Computed values

We ran LDA+SOC on the (100) Np2Ni2In surface (P4/mbm, no. 127) (7.0 Å thin film) (remark: not the ground state; doubtful: it includes the strain energy of another functional's geometry) and found that its surface energy σ is 1.77 J m⁻².

When the Zr_{V} defect (15-fold site) in V6Cr7 (R-3m, no. 166) (1 of 24 replaced) is calculated with SevenNet-0 (machine-learned potential), the substitutional energy is 0.58 eV.

We ran HSE06 on the (100) AuAg8 surface (I4/mmm, no. 139) (4.3 Å thin film) and found that its calculated band gap is 0.00 eV.

When a vanadium dopant on a Ta site (site 2 of 2) in Ta2NbWSi8 (P2/m, no. 10) (1 of 8 replaced) is calculated with r2SCAN, the substitutional energy is 0.18 eV.

We ran r2SCAN on MnCuIn2 (P4/mmm, no. 123) and found that its net magnetization is 0.87 μ_B/atom.

When Fe5Co (P2/m, no. 10) is calculated with r2SCAN, the cell length a is 4.020 Å, the lattice parameter b is 2.846 Å, the lattice parameter c is 6.369 Å, the theoretical density is 8.117 g/cm^3, the average nearest-neighbor distance ⟨dNN⟩ is 2.453 Å and the average nearest-neighbor distance around Co (CN = 8) is 2.453 Å.

We ran PBEsol on the (110) TiNb2As surface (I-4, no. 82) (14.4 Å thin film) and found that its electronic DOS in a window of about ±0.2 eV centered on the Fermi energy is 0.891 states/eV per atom.

When the Ca_{Nb} defect (12-fold site) in Nb5Se4 (I4/m, no. 87) (1 of 15 replaced) is calculated with r2SCAN, the electronic DOS in a window of about ±0.4 eV centered on the Fermi energy is 0.510 states/eV per atom.

We ran r²SCAN+rVV10 on a nanosheet of In7GaSe5S3 (Pm, no. 6) (1 ML) and found that its electron band mass is 0.22 m_0.

We ran r2SCAN on the As_{Te} defect (next to 5 Pb and 1 Sn) in Pb3Sn2HgTe6 (Pm, no. 6) (1 of 12 replaced) (remark: doubtful: the cells may differ in a second way, such as a distortion that only some of them made, so their differences needn't come from the stated change) and found that its cell length a is 7.947 Å and its lattice parameter c is 11.04 Å.

When Ba3Hf3As2P4 (P-1, no. 2) is calculated with HSE06, the electronic DOS in a window of about ±0.4 eV centered on the Fermi energy is 0.102 states/eV per atom and the enthalpy of mixing ΔH_mix from the R-3m end members BaHfAs2 and BaHfP2 is 2.656 meV/atom.

When a neutral Zr-on-Na antisite in Na2ZrF6 (P-31m) (27-atom cell, from the pure elements) is calculated with GAM (remark: doubtful: it includes the strain energy of another functional's geometry), the E_form is 4.84 eV.